Computed values

wurtzite InN in No. 186 by GGA-PBEsol → lattice constant a 3.531 Å, lattice constant c 5.704 Å [lab value: a = 3.544 Å]